Computed values

CCSD(T)-corrected RPA+rSE//r2SCAN+rVV10 run on AlMe2Cl adsorbed on α-cristobalite SiO2(101) with 4.9 Si-CH3 per nm², not dissociated, surface concentration 0.61E14 cm-2 (remark: not checked against measurements; counts from the monomer, though the vapour can be largely dimers) finished: E_ads (negative for stable adsorption) = -0.38 eV